Relaxed structures from a DFT study of Ni on Ga's site at the As core of the Frank partial of vacancy type in GaAs (F-43m)

They can include metastable forms and reference structures, such as a clean host or a free molecule. Learned potentials proposed many of the starting structures, and made any amorphous part.

The defect in the dipole's cell (As308Ga307Ni, net moment 1 μB), relaxed in r2SCAN:
616
Lattice="21.3215 -21.2769 -1.8854 20.0624 21.2769 1.9412 0 0 16.0337" pbc="T T T"
Ga 26.285 -11.039 0.031
As 26.292 -8.582 0.032
Ga 21.701 -7.753 0.049
Ga 28.542 -7.619 0.008
As 33.073 -7.467 0.031
As 21.711 -5.308 0.046
As 28.517 -5.21 0.02
Ga 24.011 -4.543 0.037
As 7.915 -4.163 0.045
Ga 30.56 -3.884 0.033
As 35.282 -3.741 0.05
Ga 10.279 -3.612 -0.019
Ga 3.357 -2.952 0.034
As 24.105 -2.109 0.032
As 17.209 -1.911 0.04
Ga 29.547 -1.7 0.036
Ga 19.531 -1.175 0.04
Ga 26.368 -1.225 0.02
Ga 12.699 -0.607 0.046
As 3.495 -0.468 0.05
As 19.1 -18.342 0.094
Ga 21.486 -17.579 0.097
As 21.577 -15.116 0.075
Ga 23.934 -14.336 0.063
Ga 16.941 -14.097 0.078
As 23.966 -11.873 0.051
As 16.998 -11.632 0.069
Ga 19.344 -10.947 0.064
Ga 12.427 -10.392 0.077
As 19.379 -8.498 0.058
As 12.443 -7.936 0.087
Ga 14.811 -7.381 0.052
Ga 7.866 -6.632 0.051
Ga 35.276 -6.269 0.051
As 14.846 -4.949 0.054
Ga 17.19 -4.327 0.057
Ga 37.639 -2.854 0.057
As 37.708 -0.357 0.051
As 12.592 1.73 0.856
Ga 9.476 7.553 1.789
As 7.355 6.184 1.944
As 14.092 7.643 1.924
As 9.536 10.013 1.877
As 16.308 11.019 1.949
Ga 11.689 11.32 1.911
Ga 27.454 -14.288 2.039
As 27.472 -11.787 2.042
Ga 29.689 -10.632 2.015
As 29.764 -8.168 2.031
Ga 25.152 -7.766 2.039
Ga 31.897 -6.793 2.04
As 25.154 -5.315 2.038
Ga 27.415 -4.39 2.025
As 31.892 -4.281 2.039
As 4.503 -3.833 2.04
Ga 6.891 -3.164 2.047
Ga 34.057 -2.94 2.048
As 20.676 -2.015 2.036
As 27.732 -1.958 2.027
As 13.713 -1.715 2.039
Ga 22.986 -1.248 2.033
As 7.153 -0.65 2.045
As 34.064 -0.308 2.042
Ga 4.801 0.32 2.034
Ga 31.872 0.994 2.031
As 22.984 1.18 2.033
Ga 25.293 1.955 2.027
Ga 18.519 2.091 2.05
As 4.963 2.821 2.018
As 32.152 3.479 2.022
Ga 7.37 3.612 2.029
Ga 34.537 4.034 2.025
As 25.297 4.363 2.018
As 18.532 4.521 2.034
Ga 27.642 4.932 2.018
Ga 20.82 5.303 2.02
As 34.647 6.522 2.014
As 27.721 7.367 2.004
As 20.843 7.742 1.991
Ga 30.1 7.872 2.008
Ga 23.157 8.483 1.996
Ga 16.336 8.577 1.961
As 30.122 10.33 2.001
As 23.187 10.926 1.983
Ga 25.526 11.611 1.991
Ga 18.613 11.864 1.964
As 25.563 14.058 1.982
As 18.639 14.32 1.955
Ga 20.98 15.105 1.967
As 21.048 17.565 1.961
As 22.674 -18.406 2.106
Ga 17.932 -17.488 2.096
As 25.113 -15.146 2.07
As 18.057 -15.008 2.083
Ga 20.418 -14.276 2.079
As 20.476 -11.813 2.067
As 13.543 -11.328 2.071
Ga 22.812 -11.043 2.057
Ga 15.896 -10.711 2.073
As 22.842 -8.586 2.051
As 15.92 -8.261 2.069
As 8.959 -7.561 2.061
Ga 18.268 -7.621 2.061
Ga 11.311 -6.96 2.068
As 18.297 -5.185 2.06
As 11.327 -4.479 2.077
Ga 20.609 -4.452 2.05
Ga 13.736 -4.11 2.061
Ga 16.087 -1.084 2.054
Ga 38.948 0.454 2.054
As 16.255 1.309 2.072
Ga 13.989 5.249 2.12
As 11.569 4.73 2.548
As 12.752 1.485 3.375
As 10.846 6.87 3.672
Ga 12.895 8.266 3.906
As 12.893 10.7 3.925
As 15.15 14.243 3.944
Ga 26.274 -11.039 4.047
As 26.284 -8.58 4.046
As 12.449 -7.932 4.049
Ga 28.519 -7.588 4.029
As 33.078 -7.477 4.043
As 28.504 -5.189 4.037
Ga 24.015 -4.544 4.043
Ga 30.558 -3.881 4.04
Ga 3.353 -2.958 4.037
As 24.103 -2.109 4.039
As 17.255 -1.91 4.039
Ga 29.545 -1.699 4.02
Ga 19.566 -1.168 4.039
Ga 26.368 -1.229 4.038
As 3.495 -0.474 4.013
Ga 1.157 0.397 4.004
As 30.531 0.501 4.039
Ga 35.356 0.515 4.039
As 26.396 1.152 4.042
Ga 21.862 2.019 4.041
Ga 15.048 2.102 4.011
As 35.612 3.049 4.034
Ga 3.743 3.654 4.001
As 28.732 4.122 4.042
As 21.914 4.453 4.031
Ga 31.12 4.484 4.038
Ga 24.22 5.195 4.039
Ga 17.432 5.342 4.04
As 31.207 6.943 4.019
Ga 33.571 7.488 4.021
As 24.27 7.625 4.001
As 17.437 7.775 3.985
Ga 26.609 8.281 3.988
Ga 19.733 8.585 3.997
As 26.641 10.715 3.989
As 19.748 11.033 3.976
Ga 29.015 11.257 4.004
Ga 15.131 11.765 3.952
Ga 22.074 11.798 3.985
As 22.119 14.254 3.976
Ga 24.472 14.971 3.988
Ga 17.468 15.126 3.957
As 17.504 17.596 3.95
Ga 19.873 18.399 3.961
As 19.967 20.877 3.954
As 19.101 -18.343 4.104
Ga 21.488 -17.582 4.11
As 21.576 -15.118 4.087
Ga 23.931 -14.339 4.077
Ga 16.939 -14.1 4.085
As 23.959 -11.875 4.064
As 16.996 -11.634 4.077
Ga 19.344 -10.948 4.071
Ga 12.435 -10.385 4.063
As 19.38 -8.499 4.064
Ga 21.703 -7.754 4.055
Ga 14.815 -7.367 4.082
Ga 7.858 -6.632 4.066
Ga 35.277 -6.27 4.059
As 21.715 -5.308 4.052
As 14.842 -4.932 4.087
Ga 17.193 -4.327 4.066
As 7.901 -4.16 4.074
As 35.282 -3.741 4.051
Ga 37.639 -2.853 4.065
Ga 12.708 -0.802 4.105
As 37.707 -0.355 4.057
As 19.566 1.262 4.076
As 8.553 2.61 4.056
As 15.171 4.494 4.078
Ga 10.27 -3.642 4.181
Ga 8.241 0.11 4.159
Ga 11.035 3.054 4.252
As 10.352 -1.222 4.808
Ga 28.61 1.831 4.798
Ga 9.553 7.322 5.793
As 9.598 9.869 5.836
As 7.341 6.148 5.906
As 13.992 7.514 5.942
Ga 11.688 11.301 5.927
As 27.486 -11.804 6.039
Ga 29.719 -10.678 5.965
As 29.777 -8.198 6.007
Ga 25.149 -7.761 6.05
Ga 31.894 -6.79 6.039
As 25.153 -5.31 6.049
Ga 27.412 -4.381 6.044
As 31.891 -4.275 6.045
As 4.472 -3.846 6.049
As 20.674 -2.025 6.049
As 27.746 -1.952 6.041
Ga 22.982 -1.258 6.044
Ga 4.665 0.34 6.04
Ga 31.931 0.875 6.04
As 22.942 1.17 6.046
Ga 25.22 1.915 6.037
As 4.947 2.823 6.004
As 32.149 3.417 6.031
Ga 7.37 3.603 6.022
Ga 34.522 4.026 6.036
As 25.34 4.345 6.027
Ga 27.669 5.066 6.025
Ga 20.812 5.293 6.037
As 34.644 6.515 6.028
As 27.708 7.464 6.013
As 20.857 7.735 5.997
Ga 30.103 7.89 6.018
Ga 16.249 8.51 5.98
Ga 23.168 8.484 6.004
As 30.13 10.343 6.011
As 23.188 10.925 5.991
As 16.282 10.973 5.963
Ga 25.532 11.589 6
Ga 18.591 11.841 5.976
As 25.562 14.042 5.995
As 18.627 14.304 5.966
Ga 20.969 15.096 5.976
As 21.042 17.559 5.968
As 22.686 -18.405 6.117
Ga 17.93 -17.487 6.104
As 25.131 -15.146 6.078
As 18.054 -15.007 6.091
Ga 20.415 -14.274 6.088
Ga 27.487 -14.309 6.053
As 20.474 -11.811 6.077
As 13.535 -11.306 6.082
Ga 22.809 -11.04 6.067
Ga 15.894 -10.717 6.083
As 22.839 -8.582 6.061
As 15.922 -8.27 6.082
As 8.974 -7.565 6.068
Ga 18.27 -7.628 6.069
Ga 11.36 -7.083 6.082
As 18.299 -5.195 6.064
As 11.415 -4.657 6.09
Ga 20.61 -4.459 6.057
Ga 13.755 -4.018 6.097
Ga 6.841 -3.164 6.077
Ga 34.071 -2.955 6.055
As 13.867 -1.578 6.108
Ga 16.215 -1.041 6.058
As 6.925 -0.634 6.1
As 34.123 -0.338 6.05
Ga 38.956 0.452 6.064
As 16.073 1.361 6.111
Ga 18.401 2.106 6.067
As 18.513 4.532 6.061
Ga 13.924 5.065 6.077
As 12.085 3.461 6.406
As 10.394 -1.177 7.334
Ga 28.611 1.834 7.272
As 10.695 6.855 7.853
Ga 12.828 8.186 7.941
As 12.875 10.649 7.937
Ga 26.286 -11.039 8.047
As 26.291 -8.582 8.048
Ga 28.541 -7.619 8.025
As 33.072 -7.465 8.05
As 28.515 -5.21 8.038
Ga 30.558 -3.884 8.049
Ga 10.291 -3.6 7.992
As 24.106 -2.108 8.05
Ga 26.368 -1.223 8.037
Ga 8.341 0.208 7.976
Ga 1.161 0.399 8.042
As 30.53 0.502 8.038
As 26.398 1.157 8.032
As 19.565 1.259 8.05
As 35.612 3.046 8.04
Ga 3.762 3.655 8.008
As 28.732 4.129 8.013
As 21.921 4.452 8.038
Ga 31.121 4.487 8.02
Ga 24.225 5.195 8.015
As 31.208 6.947 8.021
Ga 33.568 7.503 8.027
As 24.268 7.625 8.014
As 17.447 7.777 7.981
Ga 26.608 8.28 8.035
Ga 19.741 8.583 7.991
As 26.638 10.713 8.016
As 19.749 11.031 7.982
Ga 29.01 11.257 8.015
Ga 15.11 11.747 7.959
Ga 22.074 11.794 7.992
As 15.143 14.235 7.954
As 22.113 14.249 7.984
Ga 24.462 14.962 7.993
Ga 17.464 15.123 7.967
As 17.505 17.596 7.959
Ga 19.879 18.401 7.971
As 19.991 20.88 7.964
As 19.101 -18.342 8.11
Ga 21.487 -17.578 8.113
As 21.578 -15.115 8.091
Ga 23.935 -14.335 8.079
Ga 16.942 -14.097 8.095
As 23.966 -11.873 8.067
As 16.998 -11.631 8.088
Ga 19.345 -10.946 8.081
Ga 12.431 -10.387 8.1
As 19.38 -8.497 8.076
As 12.45 -7.929 8.114
Ga 21.701 -7.752 8.066
Ga 14.816 -7.363 8.085
Ga 7.872 -6.625 8.069
Ga 35.275 -6.269 8.07
As 21.712 -5.307 8.064
As 14.853 -4.926 8.092
Ga 24.012 -4.542 8.054
Ga 17.205 -4.331 8.07
As 7.926 -4.156 8.063
As 35.281 -3.74 8.068
Ga 3.361 -2.953 8.057
Ga 37.639 -2.854 8.075
As 17.275 -1.916 8.064
Ga 29.545 -1.7 8.051
Ga 19.58 -1.172 8.066
Ga 12.73 -0.606 8.075
As 3.5 -0.468 8.07
As 37.707 -0.356 8.069
Ga 35.357 0.513 8.063
Ga 21.862 2.018 8.053
As 8.57 2.826 8.056
As 15.13 4.507 8.112
Ga 17.399 5.348 8.071
Ga 14.99 2.102 8.212
Ga 10.692 4.357 8.181
As 12.614 1.743 8.782
Ga 9.473 7.551 9.824
As 14.089 7.633 9.943
As 9.537 10.012 9.901
Ga 11.687 11.322 9.932
Ga 29.688 -10.632 10.037
As 29.763 -8.168 10.049
Ga 27.413 -4.389 10.042
As 27.731 -1.957 10.046
Ga 16.134 -1.08 10.049
Ga 4.822 0.322 10.049
Ga 31.872 0.995 10.047
Ga 25.296 1.957 10.048
As 4.958 2.823 10.031
As 32.153 3.479 10.039
Ga 7.358 3.614 10.044
Ga 34.537 4.035 10.042
As 25.3 4.365 10.039
Ga 27.645 4.935 10.037
Ga 20.826 5.306 10.042
As 7.351 6.186 9.961
As 34.647 6.523 10.032
As 27.724 7.37 10.024
As 20.844 7.744 10.009
Ga 30.102 7.876 10.028
Ga 23.159 8.485 10.015
Ga 16.332 8.57 9.981
As 30.126 10.336 10.022
As 23.189 10.929 10.001
As 16.307 11.014 9.969
Ga 25.529 11.615 10.009
Ga 18.612 11.86 9.984
As 25.569 14.062 10
As 18.639 14.318 9.975
Ga 20.98 15.104 9.988
As 21.05 17.565 9.982
As 22.674 -18.405 10.123
Ga 17.933 -17.489 10.113
As 25.112 -15.145 10.088
As 18.058 -15.009 10.099
Ga 20.419 -14.276 10.096
Ga 27.453 -14.288 10.058
As 20.477 -11.812 10.085
As 27.471 -11.787 10.059
As 13.545 -11.326 10.091
Ga 22.813 -11.043 10.073
Ga 15.898 -10.708 10.091
As 22.841 -8.585 10.068
As 15.923 -8.257 10.091
Ga 25.151 -7.766 10.055
Ga 18.271 -7.618 10.081
As 8.976 -7.535 10.081
Ga 11.326 -6.922 10.088
Ga 31.895 -6.792 10.058
As 25.154 -5.315 10.055
As 18.298 -5.183 10.082
Ga 20.611 -4.452 10.07
As 11.361 -4.429 10.092
As 31.891 -4.28 10.055
Ga 13.765 -4.013 10.101
As 4.521 -3.825 10.059
Ga 6.914 -3.142 10.068
Ga 34.056 -2.939 10.065
As 20.691 -2.016 10.07
As 13.752 -1.597 10.139
Ga 22.997 -1.247 10.059
As 7.193 -0.633 10.065
As 34.063 -0.307 10.059
Ga 38.949 0.454 10.071
As 22.988 1.181 10.058
As 16.255 1.309 10.107
Ga 18.519 2.098 10.078
As 18.538 4.523 10.056
Ga 13.99 5.237 10.129
As 11.578 4.69 10.55
As 12.609 1.275 11.301
As 10.852 6.838 11.692
Ga 12.89 8.255 11.925
As 12.891 10.693 11.941
Ga 28.517 -7.587 12.045
Ga 29.545 -1.699 12.037
Ni 12.581 -0.907 12.033
As 3.504 -0.471 12.025
Ga 1.162 0.398 12.018
Ga 14.93 1.993 12.024
Ga 3.742 3.655 12.019
As 31.208 6.944 12.036
Ga 33.572 7.489 12.039
As 24.274 7.63 12.019
As 17.42 7.742 12.002
Ga 26.614 8.29 12.007
Ga 19.719 8.568 12.014
As 26.65 10.727 12.007
As 19.744 11.022 11.993
Ga 29.024 11.276 12.023
Ga 15.129 11.761 11.97
Ga 22.073 11.795 12.003
As 15.149 14.241 11.961
As 22.125 14.254 11.994
Ga 24.481 14.979 12.006
Ga 17.467 15.125 11.975
As 17.504 17.596 11.968
Ga 19.873 18.399 11.979
As 19.968 20.877 11.971
As 19.102 -18.343 12.121
Ga 21.489 -17.582 12.127
As 21.576 -15.119 12.104
Ga 23.931 -14.34 12.095
Ga 16.94 -14.102 12.101
As 23.959 -11.875 12.081
As 16.999 -11.636 12.092
Ga 26.273 -11.039 12.064
Ga 19.345 -10.948 12.089
Ga 12.436 -10.377 12.079
As 26.283 -8.58 12.063
As 19.381 -8.498 12.083
As 12.45 -7.92 12.065
Ga 21.703 -7.754 12.074
As 33.077 -7.478 12.059
Ga 14.814 -7.351 12.097
Ga 7.897 -6.577 12.085
Ga 35.276 -6.27 12.074
As 21.714 -5.309 12.072
As 28.503 -5.188 12.053
As 14.836 -4.915 12.113
Ga 24.015 -4.545 12.062
Ga 17.188 -4.32 12.085
As 7.974 -4.084 12.097
Ga 30.558 -3.881 12.057
As 35.281 -3.741 12.066
Ga 3.359 -2.955 12.052
Ga 37.638 -2.852 12.081
As 24.106 -2.111 12.065
As 17.245 -1.904 12.065
Ga 19.557 -1.169 12.066
Ga 26.371 -1.229 12.06
As 37.707 -0.355 12.073
As 30.533 0.501 12.056
Ga 35.356 0.515 12.055
As 26.399 1.152 12.061
As 19.558 1.262 12.102
Ga 21.858 2.02 12.062
As 8.53 2.631 12.071
As 35.613 3.048 12.05
As 28.734 4.122 12.06
As 15.121 4.412 12.085
As 21.914 4.454 12.052
Ga 31.121 4.485 12.056
Ga 24.221 5.199 12.059
Ga 17.39 5.297 12.054
Ga 10.363 -3.513 12.198
Ga 8.276 0.132 12.2
Ga 11.019 2.996 12.24
Ga 28.612 1.831 12.816
As 10.474 -1.042 12.919
Ga 9.56 7.311 13.815
As 7.34 6.151 13.927
As 9.601 9.863 13.854
Ga 11.687 11.299 13.943
Ga 29.717 -10.676 13.978
As 29.776 -8.196 14.021
As 13.727 -1.536 13.994
As 4.944 2.825 14.023
As 32.15 3.416 14.048
Ga 7.363 3.61 14.046
As 25.341 4.345 14.044
Ga 27.67 5.068 14.042
As 34.645 6.514 14.045
As 13.993 7.497 13.951
As 27.71 7.466 14.03
As 20.856 7.734 14.014
Ga 30.105 7.894 14.034
Ga 16.244 8.502 13.994
Ga 23.17 8.491 14.019
As 30.133 10.348 14.027
As 23.2 10.936 14.008
As 16.282 10.967 13.977
Ga 25.547 11.613 14.016
Ga 18.59 11.838 13.992
As 25.593 14.075 14.011
As 18.629 14.302 13.982
Ga 20.971 15.097 13.992
As 21.047 17.56 13.983
As 22.685 -18.405 14.136
Ga 17.93 -17.488 14.121
As 25.13 -15.146 14.097
As 18.055 -15.008 14.108
Ga 20.415 -14.275 14.105
Ga 27.487 -14.308 14.072
As 20.475 -11.812 14.094
As 27.486 -11.803 14.057
As 13.535 -11.307 14.096
Ga 22.809 -11.041 14.085
Ga 15.895 -10.721 14.095
As 22.84 -8.583 14.079
As 15.923 -8.276 14.088
Ga 25.149 -7.762 14.068
As 8.975 -7.559 14.084
Ga 18.268 -7.624 14.087
Ga 11.355 -7.069 14.092
Ga 31.894 -6.791 14.055
As 25.154 -5.311 14.067
As 18.292 -5.191 14.085
As 11.411 -4.639 14.105
Ga 20.604 -4.46 14.076
Ga 27.413 -4.381 14.062
As 31.892 -4.276 14.062
Ga 13.741 -3.978 14.118
As 4.482 -3.84 14.063
Ga 6.85 -3.145 14.094
Ga 34.072 -2.955 14.072
As 20.662 -2.026 14.074
As 27.749 -1.952 14.061
Ga 22.973 -1.259 14.066
Ga 16.103 -1.067 14.051
As 6.931 -0.622 14.122
As 34.124 -0.338 14.067
Ga 4.668 0.342 14.055
Ga 38.957 0.452 14.079
Ga 31.932 0.874 14.057
As 22.942 1.168 14.062
As 16.019 1.34 14.128
Ga 25.221 1.915 14.054
Ga 18.358 2.094 14.079
Ga 34.523 4.025 14.053
As 18.491 4.521 14.078
Ga 13.879 5.043 14.074
Ga 20.795 5.289 14.052
As 12.098 3.388 14.377
Ga 28.612 1.833 15.289
As 10.355 -1.169 15.432
As 10.712 6.832 15.868
Ga 12.832 8.181 15.949
Ga 8.32 0.216 16.019
As 26.399 1.156 16.048
Ga 3.762 3.654 16.029
As 28.733 4.128 16.029
As 21.914 4.449 16.05
Ga 31.122 4.486 16.036
Ga 24.219 5.193 16.028
As 31.208 6.945 16.036
Ga 33.568 7.503 16.042
As 24.267 7.625 16.029
As 17.445 7.773 15.996
Ga 26.606 8.281 16.049
Ga 19.738 8.582 16.007
As 12.877 10.646 15.95
As 26.639 10.715 16.031
As 19.751 11.03 15.997
Ga 29.01 11.26 16.029
Ga 15.111 11.747 15.973
Ga 22.076 11.797 16.008
As 15.144 14.235 15.968
As 22.118 14.251 15.999
Ga 24.468 14.969 16.008
Ga 17.464 15.124 15.981
As 17.505 17.597 15.974
Ga 19.879 18.402 15.985
As 19.992 20.88 15.977
Ga 1.158 0.399 16.056
As 30.531 0.501 16.055
Ga 35.357 0.513 16.08
As 19.552 1.255 16.053
Ga 21.853 2.014 16.062
As 8.571 2.821 16.073
As 35.612 3.045 16.057
As 15.1 4.508 16.122
Ga 17.375 5.342 16.088
Ga 14.942 2.105 16.234
Ga 10.728 4.311 16.168
